DFT results

formula & symmetry & theory & result & experiment \\
\hline
LaRh3Si7 & R-3c & r²SCAN & λ$_{dip}$ (reflectance) 700 nm; reflectance R(λ$_{dip}$) 47 % & - \\
stannite Cu2CdGeSe4 & I-42m & r²SCAN & elastic shear modulus 24.9 GPa; Young's modulus 66.3 GPa; Poisson's ratio (μ) 0.33; mass density 5.65 g/cm^3; bulk modulus 64.0 GPa; Ranganathan–Ostoja-Starzewski anisotropy index 0.92 & density 5.45 g/cm³ (α, stannite type) \\
Mg2Pd3Zn4 & C2/m & r²SCAN & closest Zn–Zn contact distance 2.58 Å; minimum Mg–Pd interatomic distance 2.62 Å; minimum Pd–Zn interatomic distance 2.64 Å & - \\
Ba2BiV3O11 & P21/c & r²SCAN & effective mass of electrons along the crystallographic b axis 3.3 m₀; electron effective mass along [001] 4.7 m₀; m$_{e}$* (⊥ bc) 34 m₀ & - \\